First-principles data

revTPSS run on Mg3Pd4Sn2 [P-3m1] finished: near-Fermi-level density of states (DOS, window half-width ≈ 0.2 eV) = 0.302 states/eV per atom
DFT (LDA) run on PdNi2InSb [P3m1, #156] finished: near-Fermi-level density of states (DOS, window half-width ≈ 0.2 eV) = 0.510 states/eV per atom
DFT-PBEsol run on Al4NSb3 [Amm2, #38], pressure: 4 GPa finished: near-Fermi-level density of states (DOS, window half-width ≈ 0.2 eV) = 0.273 states/eV per atom
vdW-DF3-opt1 run on Zn2InSb2 [I4/mmm, #139] finished: near-Fermi-level density of states (DOS, window half-width ≈ 0.2 eV) = 0.345 states/eV per atom
DFT-PBEsol run on IrO3 [R-3c, #167], ε_biax = +2% in the (11-20) plane, all other strains zero finished: near-Fermi-level density of states (DOS, window half-width ≈ 0.2 eV) = 0.517 states/eV per atom, strain-induced change in total energy = 7.583 meV/atom, average in-plane stress (tensile positive) = 5.850 GPa
LAK run on Mg2LaAu2Ga2 [R-3m, #166], in the unit cell of Mg2HfAu2Ga2 finished: near-Fermi-level density of states (DOS, window half-width ≈ 0.2 eV) = 0.508 states/eV per atom
DFT (LDA) run on Mg4CuPdGe2 [P-6m2, #187], +2% [1-100] uniaxial strain finished: near-Fermi-level density of states (DOS, window half-width ≈ 0.2 eV) = 0.357 states/eV per atom
DFT-PBEsol run on Sn2CdBi2 [I4/mmm, #139] finished: near-Fermi-level density of states (DOS, window half-width ≈ 0.2 eV) = 0.508 states/eV per atom
r²SCAN+D4+SOC run on Ba2Cu6In [P-3m1, #164], in the unit cell of Ba2Ag6In finished: near-Fermi-level density of states (DOS, window half-width ≈ 0.2 eV) = 0.528 states/eV per atom
AM05 run on MgLuPd4In2 [R-3m, #166], under uniaxial strain of +1.5% in the [0001] direction, other dimensions fixed finished: near-Fermi-level density of states (DOS, window half-width ≈ 0.2 eV) = 0.374 states/eV per atom
AM05 run on Co4CuAl3 [P4mm, #99] finished: near-Fermi-level density of states (DOS, window half-width ≈ 0.2 eV) = 0.845 states/eV per atom, near-EF spin polarization = -52.95 %, highest spin magnetic moment among all atomic sites = 1.797 μB
DFT (LDA) run on Sr2RhCoSi2 [P-4m2, #115], (001) in-plane biaxial strain of +2.4% finished: near-Fermi-level density of states (DOS, window half-width ≈ 0.2 eV) = 0.655 states/eV per atom